{"compound": "FeCoNi2", "space_group": "No. 216", "method": "PBE", "formation energy [eV per atom]": 0.03}
{"compound": "HfZrS4", "space_group": "No. 10", "system": "+1% (100) biaxial strain", "method": "PBE", "hole mass (harmonic mean over directions) [m_e]": 0.655}